Computed values

* TaNiB3 (Cmcm): DFT-r2SCAN Ta 5d PDOS per atom integrated over occupied states 3.9, occupied Ta 5d band center relative to the Fermi level -4.94 eV, Ni 3d PDOS per atom integrated over occupied states 8.7, occupied Ni 3d band center relative to the Fermi level -2.66 eV, B 2p PDOS per atom integrated over occupied states 2.6, occupied B 2p band center relative to the Fermi level -6.08 eV
* Pd5CuAu6 (Immm): DFT-r2SCAN worst-axis ρ_0λ 13.1 ×10⁻¹⁶ Ω m²
* Ag2FeF6 (C2/m): DFT-HSE06 theoretical band gap 0.00 eV
* Ca2YZn2 (P4/mbm): DFT-r2SCAN bulk modulus K 38 GPa
* ScHfSi4 (Amm2): DFT-r2SCAN magnitude of the Hf quadrupole coupling constant 227 MHz, maximum hafnium nuclear quadrupole resonance (NQR) frequency 48.6 MHz
* TiRuAl2 (F-43m): DFT-r2SCAN d_NN(Ru–Al) 2.65 Å, d_NN(Ti–Al) 2.65 Å, d_NN(Ti–Ru) 2.65 Å
* Ca2Rh4CuAs3 (P-4m2): DFT-r2SCAN As 4p PDOS per atom integrated over occupied states 3.7, occupied As 4p band center relative to the Fermi level -4.44 eV
* AgNbO3 (Pm-3m): DFT-r2SCAN ⟨V_Bader⟩(Ag) 17.3 Å³, ⟨V_Bader⟩(Nb) 8.7 Å³, ⟨V_Bader⟩(O) 12.1 Å³